Calculated properties

formula & space group & case & functional & remark & result \\
\hline
[GaCl$_{2}$(OH)(H$_{2}$O)$_{2}$](aq) & - & trigonal-bipyramidal geometry, singlet state & B3LYP-D4/C-PCM with no outer waters & - & harmonic wavenumber of the highest-frequency mode 3816 cm⁻¹ \\
chlorine adatom on the (110) surface of tungsten & - & - & rev-vdW-DF2 & - & ΔE$_{ZPE}$,ads 0.03 eV; net QTAIM charge on the adsorbate -0.59 e; adsorption-induced work function shift Δφ for a surface area of 1.14 nm² per adsorbate -0.11 eV; highest-frequency harmonic mode of the adsorbate 244 cm⁻¹ \\
anatase polymorph of TiO$_{2}$ with substitution of 1 Ti by Bi and 1 O by F in every 8 formula units & - & lowest-energy config. found, zero-stress cell, s.g. Cm, ideal-anatase axes a ≤ b, monodomain, const. strain, 0 K & r2SCAN+rVV10 with PBEsol's Born charges and ε∞ & this method missed its lab check; a very soft mode makes the permittivity uncertain along one axis; functionals give different space groups; the cell is polar, so this may be a frozen ferroelectric's response & lowest eigenvalue of ε(0) 27.5; intermediate principal value of the static permittivity tensor 38.7; max. principal static k-value 196 \\
pristine NiSi(010) in the Pnma setting with b as the smallest lattice parameter & - & Cl atom (bonded to Mo, and to Si of the surface; one of 2 alike) of intact adsorbed MoCl5, coverage = 0.89/nm2 & r2SCAN ΔSCF on r2SCAN+rVV10 geometries & its lab check passed, but had no case like this; the thin slab distorts; the surface is metastable, as it has a lower form; partly dissociated, with a bond stretched by over 18%; at best metastable, as a reacted form is lower & Cl 2p3/2 core-level binding energy relative to E$_{F}$ (calibrated against one experimental peak) 199.04 eV \\
Ta(NMe2)5 adsorbed on bare amorphous InGaZnO4 & - & adsorbed as the whole molecule, 0.86 per square nanometre & RPBE-D3//r2SCAN+rVV10 & not checked against measurements; partly dissociated, with a bond stretched by over 18%; one small patch, and a learned potential made the glass; at best metastable, as a reacted form is lower in r2SCAN+rVV10; a bond of the surface opens & adsorption energy E$_{ads}$ (negative = exothermic) -3.11 eV \\
bare Cu(110) & - & reaction Hf(NMe2)4 → Hf(NMe2)3* + NMe2* (Hf(NMe2)4 = tetrakis(dimethylamido)hafnium) at a full inhibitor layer of butanethiol (bound by BuSH → C4H9S* + ½ H2; 5.6 per nm²), 1.08 nm² cell & optB88-vdW//r2SCAN+rVV10 & not checked against measurements; a surface atom is drawn up, over an unknown barrier; from a constrained structure, not a true saddle; the inhibitors move aside, over an unknown barrier & E$_{TS}$ − E(separated reactants) 3.37 eV; E$_{a}$ from the adsorbed state 4.15 eV \\
SiO$_{2}$ & #152 & (0001) cleavage, low-quartz structure, two oxygen-terminated surfaces formed by separating planes initially 0.54 Å apart & PBEsol on rescaled r2SCAN geometries & not checked against measurements; may depend on the slab's thickness; the slab may have begun to change phase, so it may depend on the thickness & Griffith work of fracture after relaxation in a 1×1 in-plane cell (both fracture surfaces together) 0.874 J/m2 \\
the gas-phase reaction SiCl(CH3)3 + cyclo[NHSiH2NHSiH2] → Si(CH3)3(NHSiH2NHSiH2Cl) & - & second reactant: a molecular model of a silazane ring of two Si; surface modeled: silicon nitride & ωB97X-D3(BJ) & a structure keeps a stray imaginary mode & Δ$_{r}$S(298 K, 1 bar) -146.7 J/(mol K); zero-point energy difference (products minus reactants) 5.9 kJ/mol \\
CHOH adsorbed on Al/Ir-terminated IrAl(110) & - & - & rev-vdW-DF2 & - & net QTAIM charge on the adsorbate 0.00 e; adsorption-induced work function shift Δφ for a surface area of 1.02 nm² per adsorbate -0.20 eV; highest-frequency harmonic mode of the adsorbate 3063 cm⁻¹ \\
an isolated pair of neutral Cr and Y atoms & - & lowest electronic state found, the interaction energy over the bare nuclei's repulsion & scalar-relativistic r2SCAN & not checked against measurements & ratio of the interatomic potential to the unscreened nuclear Coulomb repulsion at 2 Å -1.67e-05; ratio of the interatomic potential to the unscreened nuclear Coulomb repulsion at 2.2 Å -8.09e-05 \\
gaseous Ti(C5Me5)(OMe)3⁻ & - & doublet, anion of: trimethoxo(pentamethylcyclopentadienyl)titanium & ωB97X-D3(BJ) & - & shortest distance from the central titanium atom to a ligand carbon atom 2.359 Å; maximum Ti–C distance (central atom to ligand) 2.483 Å; shortest distance from the central titanium atom to a ligand oxygen atom 1.929 Å; maximum Ti–O distance (central atom to ligand) 1.946 Å; smallest C5Me5-Ti-O angle 114 degrees; largest C5Me5-Ti-O angle 123 degrees \\
zinc-blende Si$_{0.5}$Ge$_{0.5}$ & #216 & native Si interstitial (Si$_{\mathrm{i}}$), an ordered alloy, charge +1, spin 1/2, about C1 symmetry, nucleus: Si with 5 Ge at 2.37 to 2.69 Å, 4.88 Å from the atom with the most spin & DFT-HSE06 & this charge is never the stable one; sensitive to the k-mesh; rough, as it's sensitive to the k-mesh; the isotropic part lacks core polarization & ²⁹Si HFC A$_{xx}$ (principal value of smallest magnitude) -16.3 MHz; middle principal silicon-29 HFC value by magnitude -18.3 MHz; largest-magnitude principal value of the ²⁹Si hyperfine tensor -27.8 MHz \\